r²SCAN predicts that Ti3SiGe [Cmcm, #63] has a density of 4.881 g/cm³, a mean distance to the nearest neighbour of 2.505 Å, a lattice constant a of 4.072 Å, a lattice constant b of 9.388 Å, a lattice constant c of 8.696 Å and a mean distance from the Ge site to its 6 nearest neighbours of 2.500 Å.

r²SCAN predicts that SnPb3Se4 [I-42m, #121] has a density of 6.842 g/cm³, a mean distance to the nearest neighbour of 2.879 Å, a lattice constant a of 7.707 Å, a lattice constant c of 8.631 Å and a mean distance from the Pb site to its 4 nearest neighbours of 2.971 Å.

r²SCAN predicts that NiPdScCd [P4_2/mmc, #131] has a density of 8.228 g/cm³ and a mean distance to the nearest neighbour of 2.766 Å.

Experimentally, PbS (galena, Fm-3m) has a density of 7.57 g/cm³ (295.55 K, natural galena). r²SCAN gives PbS [R3m, #160] a density of 6.178 g/cm³, a mean distance to the nearest neighbour of 2.832 Å, a lattice constant a of 4.999 Å, a lattice constant c of 44.58 Å and a mean distance from the Pb site to its 4 nearest neighbours of 2.876 Å.

In experiments on unstrained PuSb (fcc, Fm-3m), the density is 9.86 g/cm³. PBEsol gives rock salt PuSb (+0.75% biaxial strain in the (001) plane) a density of 10.37 g/cm³, a mean distance to the nearest neighbour of 3.066 Å, a shortest distance from Sb to its first shell of neighbours of 3.066 Å, a longest distance from Sb to its first shell of neighbours of 3.090 Å and a strain normal to the (001) plane of -0.038 %.

r²SCAN predicts that MgCd3S4 [R-3m, #166] has a density of 5.168 g/cm³, a mean distance to the nearest neighbour of 2.687 Å, a lattice constant a of 3.815 Å, a lattice constant c of 37.45 Å and a mean distance from the Mg site to its 6 nearest neighbours of 2.636 Å.

PBEsol predicts that Mn2GeIn [P4/mmm, #123] has a density of 8.720 g/cm³, a mean distance to the nearest neighbour of 2.567 Å, a lattice constant a of 2.903 Å, a lattice constant c of 6.717 Å and a mean distance from the In site to its 14 nearest neighbours of 2.940 Å.

In the lab, ZnBaSb2 (I4/mmm) shows a density of 6.12 g/cm³ (SrZnBi2 type, single crystal, X-ray density, X-ray diffraction) and a = 4.584, c = 23.05 Å (SrZnBi2 type, single crystal, X-ray diffraction). r²SCAN gives ZnBaSb2 [I4/mmm, #139] a density of 6.093 g/cm³, a mean distance to the nearest neighbour of 3.061 Å, a lattice constant a of 4.469 Å, a lattice constant c of 24.35 Å and a mean distance from the Sb site to its first shell of neighbours of 3.169 Å.

r²SCAN predicts that PbVNO2 [P4/mmm] has a density of 8.725 g/cm³, a mean distance to the nearest neighbour of 2.089 Å, a lattice constant a of 3.847 Å, a lattice constant c of 3.912 Å and a mean distance from the V site to its 6 nearest neighbours of 1.934 Å.

r²SCAN predicts that Pb6Ir7Y4 [Im-3m, #229] (-0.5% uniaxial strain along [001]) has a density of 14.03 g/cm³, a mean distance to the nearest neighbour of 2.853 Å, a shortest distance from Ir to its first shell of neighbours of 2.756 Å, a longest distance from Ir to its first shell of neighbours of 3.144 Å and a mean transverse strain of 0.134 %.

PBEsol predicts that InCoRuZr [F-43m, #216] has a density of 9.710 g/cm³, a mean distance to the nearest neighbour of 2.729 Å, a lattice constant a of 6.303 Å and a mean distance from the In site to its 8 nearest neighbours of 2.729 Å.

r²SCAN gives In3SiSn4 [Cmmm, #65] a density of 6.832 g/cm³, a mean distance to the nearest neighbour of 3.175 Å, a lattice constant a of 4.798 Å, a lattice constant b of 4.908 Å, a lattice constant c of 17.49 Å and a mean distance from the Si site to its 12 nearest neighbours of 3.111 Å.

PBEsol predicts that Fe5MnNi6 [Immm] has a density of 8.795 g/cm³, a mean distance to the nearest neighbour of 2.463 Å, a lattice constant a of 3.492 Å, a lattice constant b of 7.074 Å, a lattice constant c of 10.49 Å and a mean distance from the Mn site to its 12 nearest neighbours of 2.490 Å.

PBEsol predicts that VNbCr2O8 [P2/m, #10] has a density of 5.165 g/cm³, a mean distance to the nearest neighbour of 1.918 Å, a lattice constant a of 4.535 Å, a lattice constant b of 2.949 Å, a lattice constant c of 9.038 Å and a β of the conventional cell of 90.72 °.

When unstrained Nb3Sn (Cr3Si type, Pm-3n) is measured, the density is 8.92 g/cm³ (from X-ray cell, X-ray density). r²SCAN predicts that A15 Nb3Sn [Pm-3n] (+2.4% uniaxial strain along [001]) has a density of 8.789 g/cm³, a mean distance to the nearest neighbour of 2.688 Å, a shortest distance from Sn to its first shell of neighbours of 2.959 Å, a longest distance from Sn to its first shell of neighbours of 2.998 Å and a mean transverse strain of -0.866 %.

r²SCAN predicts that Zr5Cu2In [I4/mmm] has a density of 7.335 g/cm³, a mean distance to the nearest neighbour of 2.883 Å, a lattice constant a of 4.368 Å, a lattice constant c of 16.57 Å and a mean distance from the In site to its 12 nearest neighbours of 3.146 Å.

Experimentally, ZrPt3 (Pm-3m) has a = 3.99 Å. r²SCAN predicts that L12 ZrPt3 [Pm-3m] has a density of 17.23 g/cm³, a mean distance to the nearest neighbour of 2.846 Å, a lattice constant a of 4.024 Å and a mean distance from the Zr site to its 12 nearest neighbours of 2.846 Å.

PBEsol predicts that Co5Cu3 [R-3m] has a density of 9.380 g/cm³, a mean distance to the nearest neighbour of 2.471 Å, a lattice constant a of 4.941 Å, a lattice constant c of 12.19 Å and a mean distance from the Co site to its 12 nearest neighbours of 2.476 Å.

PBEsol predicts that NbMoPt6 [P4/mmm] has a density of 18.46 g/cm³, a mean distance to the nearest neighbour of 2.782 Å, a lattice constant a of 3.941 Å, a lattice constant c of 7.871 Å and a mean distance from the Mo site to its 12 nearest neighbours of 2.788 Å.

Experimentally, ZnO2 (Pa-3) has a density of 5.5 g/cm³ (298 K). r²SCAN gives ZnO2 [I41/amd] a density of 4.608 g/cm³, a mean distance to the nearest neighbour of 1.893 Å, a lattice constant a of 3.834 Å, a lattice constant c of 9.552 Å and a shortest distance from Zn to another atom of 1.893 Å.

r²SCAN predicts that Cr2TeO6 [P42/mnm] (spins alternating (100) planes) has a density of 5.807 g/cm³ and a mean distance to the nearest neighbour of 1.940 Å.

r²SCAN predicts that Al6GaP7 [R3m, #160] has a density of 2.601 g/cm³, a mean distance to the nearest neighbour of 2.367 Å, a lattice constant a of 3.868 Å, a lattice constant c of 66.31 Å and a mean distance from the Ga site to its 4 nearest neighbours of 2.368 Å.

r²SCAN+rVV10 predicts that MoV2Te6 [P-6m2, #187] has a density of 6.611 g/cm³, a mean distance to the nearest neighbour of 2.714 Å, a lattice constant a of 3.586 Å, a lattice constant c of 21.73 Å and a mean distance from the V site to its 6 nearest neighbours of 2.706 Å.

r²SCAN gives Rb2K2Ag2AsP [P1] (P1 order with 67% unlike pairs) a density of 3.879 g/cm³, a mean distance to the nearest neighbour of 2.949 Å, a lattice constant a of 8.737 Å, a lattice constant b of 8.959 Å and a lattice constant c of 9.970 Å.